Computed values

- CuO$_{3}$Si (Pmma), $\mathrm{P_{Si}}$, doped with 25% phosphorus: MVS (remark: not the ground state) net spin magnetic moment per cell 3 μB, highest spin moment of any atom 0.537 μB